DFT results

Compound	Functional	Sn-Cl distance to the leaving ligand in the reactant [Å]	Total Wiberg-Mayer bond order to the leaving ligand	Relaxed force constant of the bond that breaks [N/m]	Bader charge on the leaving ligand in the reactant [e]	Electronic dissociation energy to unrelaxed fragments [kJ/mol]
gas-phase reaction SnH2Cl2 → SnH2Cl + Cl	PBE0-D3(BJ)	2.319	0.84	230	-0.58	390
gas-phase reaction SnCpCl3 → SnCpCl2 + Cl	PBE0-D3(BJ)	2.317	0.82	224	-0.56	366